- Ti2AgAl3 [P2/m]: rev-vdW-DF2 near-Fermi-level density of states (DOS, window half-width ≈ 0.4 eV) 0.530 states/eV per atom
- TaTi2N3 [P31m]: vdW-DF2 near-Fermi-level density of states (DOS, window half-width ≈ 0.4 eV) 0.769 states/eV per atom
- Ca₅NbO₆ [No. 12], -1.2% uniaxial deformation along [100]: optB86b-vdW near-Fermi-level density of states (DOS, window half-width ≈ 0.4 eV) 0.479 states/eV per atom
- La₄Au₂Zn₃Ag₃ [No. 42]: r2SCAN near-Fermi-level density of states (DOS, window half-width ≈ 0.4 eV) 0.707 states/eV per atom
- RhCdIn [Imma]: r2SCAN+rVV10 near-Fermi-level density of states (DOS, window half-width ≈ 0.4 eV) 0.333 states/eV per atom, ΔH_mix relative to RhIn₂ (I4/mcm) and RhCd₂ (I4/mcm) -54.01 meV atom⁻¹
- TaRu₃Si₂ [No. 123]: OFR2 near-Fermi-level density of states (DOS, window half-width ≈ 0.4 eV) 0.511 states/eV per atom
- Ta4V2N3 [C2/m]: PBEsol near-Fermi-level density of states (DOS, window half-width ≈ 0.4 eV) 0.520 states/eV per atom, polycrystalline shear modulus in the Voigt-Reuss-Hill approximation 146.5 GPa, VRH-averaged elastic modulus E 376.7 GPa, maximum phonon frequency at Γ (simulation cell) 665.9 cm⁻¹, ΔH_mix relative to Ta₂N (P3̄1m) and V₂N (P3̄1m) 32.80 meV atom⁻¹, polycrystalline Poisson's ratio ν (Hill average) 0.286
- Co₂ZnSi [No. 65]: MS2 near-Fermi-level density of states (DOS, window half-width ≈ 0.4 eV) 0.474 states/eV per atom
- CuAl2O4 [Fd-3m]: r2SCAN (remark: doubtful: the cell's symmetry or starting geometry may have kept it from a lower structure) near-Fermi-level density of states (DOS, window half-width ≈ 0.4 eV) 0.426 states/eV per atom
- Ta₃AlC₂ MAX phase, +1% uniaxial deformation along [0001]: PBEsol near-Fermi-level density of states (DOS, window half-width ≈ 0.4 eV) 0.187 states/eV per atom, E(ε) − E(0) 1.338 meV atom⁻¹, uniaxial stress (tension positive) 3.293 GPa
- Ti₃V₃Al₂C₄ [No. 164]: PBEsol near-Fermi-level density of states (DOS, window half-width ≈ 0.4 eV) 0.411 states/eV per atom, polycrystalline shear modulus in the Voigt-Reuss-Hill approximation 147.9 GPa, VRH-averaged elastic modulus E 350.4 GPa, elastic tensor component C11 391.0 GPa, elastic tensor component C12 78.74 GPa, elastic tensor component C13 97.28 GPa
- Ti₈Fe₂ZnCd [No. 139]: r2SCAN near-Fermi-level density of states (DOS, window half-width ≈ 0.4 eV) 0.704 states/eV per atom
- Ba₂MgInAu₄Zn₄ [No. 12]: vdW-DF-cx near-Fermi-level density of states (DOS, window half-width ≈ 0.4 eV) 0.438 states/eV per atom
- HfTe [No. 62]: HSE06 near-Fermi-level density of states (DOS, window half-width ≈ 0.4 eV) 0.284 states/eV per atom
- CrWPt₂ [No. 12]: HISS near-Fermi-level density of states (DOS, window half-width ≈ 0.4 eV) 0.374 states/eV per atom, electron spin polarization in an energy window around EF 2.69 %, highest spin moment of any atom 3.656 μ_B
- TiTeSe [No. 8]: r2SCAN+rVV10 near-Fermi-level density of states (DOS, window half-width ≈ 0.4 eV) 0.388 states/eV per atom, ΔH_mix relative to TiTe₂ (P3̄m1) and TiSe₂ (P3̄m1) 10.10 meV atom⁻¹